DFT results

- amorphous InGaZnO4 of low density (5.24 g/cm³), O atom (bonded to 1 In, 1 Ga and 2 Zn; 2.96 Å from the defect) at interstitial H (charge -1; as a hydroxyl; nearest metals Zn at 2.5 Å, In at 2.7 Å, Zn at 2.7 Å, Ga at 3.0 Å and Zn at 3.2 Å): r2SCAN (remark: such values missed their lab check; a learned potential made the glass; metals trap two of the electrons, and in HSE06 such forms are almost never as stable as charge +1; includes a lasting rearrangement of the glass) ¹⁷O quadrupolar coupling constant C_Q -2.88 MHz, EFG asymmetry parameter η 0.56
- a-InGaZnO (In:Ga:Zn = 1:1:2), O atom (bonded to 1 Ga and 3 Zn; 3.43 Å from the defect) at an O vacancy (charge 0; the missing O was bonded to 1 In, 1 Ga and 2 Zn; nearest metals Ga at 1.7 Å, Zn at 1.7 Å, In at 1.8 Å, Zn at 2.3 Å and In at 3.4 Å): LAK on r²SCAN geometries (remark: such values missed their lab check; a learned potential made the glass; the sign means little, as η is near 1) ¹⁷O quadrupolar coupling constant C_Q 1.57 MHz
- a-InGaZnO (In:Ga:Zn = 3:2:1), O atom (bonded to 3 In and 1 Ga; 3.71 Å from the defect) at interstitial H (charge -1; as a hydroxyl; nearest metals Zn at 2.6 Å, Ga at 2.6 Å, In at 2.8 Å, Ga at 2.9 Å and Zn at 3.3 Å): r2SCAN (remark: such values missed their lab check; a learned potential made the glass; metals trap two of the electrons, and in HSE06 such forms are almost never as stable as charge +1; includes a lasting rearrangement of the glass) ¹⁷O quadrupolar coupling constant C_Q -1.52 MHz, EFG asymmetry parameter η 0.77
- amorphous oxide of In and Ga in the atomic ratio 1:1, O atom (bonded to 3 In at 2.05 to 2.09 Å), no defects, quench #4: LAK on r²SCAN geometries (remark: such values missed their lab check; a learned potential made the glass) ¹⁷O quadrupolar coupling constant C_Q 4.04 MHz
- In$_2$O$_3$ (amorphous), O atom (bonded to 4 In; 3.90 Å from the defect) at an O vacancy holding two H (charge 0; as two H on metals; the missing O was bonded to 4 In; nearest metals In at 1.8 Å, In at 2.4 Å, In at 2.5 Å, In at 3.1 Å and In at 3.7 Å): HSE06 on r²SCAN geometries (remark: such values missed their lab check; a learned potential made the glass) ¹⁷O quadrupolar coupling constant C_Q -2.71 MHz
- a-InGaZnO (In:Ga:Zn = 3:1:2), O atom (bonded to 3 In and 1 Zn; 3.53 Å from the defect) at an O vacancy (charge 0; the missing O was bonded to 3 In; nearest metals In at 1.8 Å, In at 1.8 Å, In at 2.1 Å, Ga at 3.6 Å and Zn at 3.7 Å): LAK on r²SCAN geometries (remark: such values missed their lab check; a learned potential made the glass) ¹⁷O quadrupolar coupling constant C_Q -1.54 MHz
- a-InGaZnO (In:Ga:Zn = 3:1:1), O atom (bonded to 4 In; 3.67 Å from the defect) at an O vacancy (charge 0; the missing O was bonded to 1 In and 2 Ga; nearest metals Ga at 1.6 Å, In at 1.7 Å, Ga at 2.4 Å, Zn at 2.6 Å and In at 3.4 Å): HSE06 on r²SCAN geometries (remark: such values missed their lab check; a learned potential made the glass) ¹⁷O quadrupolar coupling constant C_Q -1.77 MHz
- Ga$_2$O$_3$ (amorphous), O atom (bonded to 3 Ga at 1.88 to 1.90 Å), no defects, quench #4: r²SCAN with semicore states (remark: such values missed their lab check; a learned potential made the glass) ¹⁷O quadrupolar coupling constant C_Q 5.85 MHz
- amorphous In-Ga-Zn oxide (In:Ga:Zn = 1:3:2), O atom (bonded to 2 In and 2 Ga; 2.36 Å from the defect) at an O vacancy holding two H (charge +2; as one H on metal and a hydroxyl; the missing O was bonded to 1 In, 1 Ga and 2 Zn; nearest metals Ga at 1.7 Å, Zn at 2.1 Å, Zn at 2.3 Å, In at 2.8 Å and Ga at 3.5 Å): r2SCAN (remark: such values missed their lab check; a learned potential made the glass) ¹⁷O quadrupolar coupling constant C_Q 1.19 MHz, EFG asymmetry parameter η 0.89